First-principles data

rutile tin dioxide [P4$_2$/mnm], substitutional chromium on the tin site, neutral defect with 2 unpaired electrons by GGA-PBEsol (remark: sensitive to a small gap between the defect's levels) => on-site spring constant k$_{min}$ of chromium in the most compliant direction 16.2 eV/Å², on-site force constant of Cr along the intermediate principal axis 18.9 eV/Å², on-site spring constant k$_{max}$ of chromium in the direction of greatest stiffness 25.9 eV/Å²